Computed values

clean Ru(0001) surface, reaction Ru(chd)(CO)3 → C9H7O3Ru* + H* (by C-H scission; Ru(chd)(CO)3 = tricarbonyl(1,3-cyclohexadiene)ruthenium) at a full inhibitor layer of ethanol (bound by EtOH → C2H5O* + ½ H2; 5.7 per nm²), cell footprint 1.57 nm², gas pressure set to 10 Pa | transition-state theory on rev-vdW-DF2//r2SCAN+rVV10 (remark: not checked against measurements; an unconfirmed saddle; no path to this product was searched; the inhibitors move aside, over an unknown barrier; with estimated vibrations) | log10 of the site-normalized net reaction rate in s⁻¹ at 150 °C, with competing channels neglected -20.8 | log10 of the site-normalized net reaction rate in s⁻¹ at 250 °C, with competing channels neglected -17.6 | log10 of the site-normalized net reaction rate in s⁻¹ at 350 °C, with competing channels neglected -15.3